PBE0 predicts that cubic Rb₂TeI₆ (on the r2SCAN+rVV10 structure) has a calculated least direct gap of 2.71 eV.